In4AlAs3Sb2 (P1), Hf substituting for In (site 2 of 4), 1 in 12 by DFT-r2SCAN -> lattice parameter along the a axis 4.342 Å, lattice parameter b 6.211 Å, length of lattice vector c 11.70 Å, ⟨d<sub>NN</sub>⟩ (dopant site, 4-fold coordination) 2.736 Å, relative change in volume per atom 0.265 %
ZrHf<sub>2</sub>Mg (P4mm) by r²SCAN+SOC -> N(E) within ~0.2 eV of E<sub>F</sub> 0.904 states/eV per atom, mean Fermi speed 2.743 10⁵ m/s